Simulation summary

With PBE+D3(BJ), we obtain for zirconium silicon selenide (space group P4/nmm, no. 129) (fixed ZrSiTe cell) a mean nearest-neighbour distance of 2.761 Å and a ⟨d⟩ from the Se site to its 4 NNs of 2.828 Å.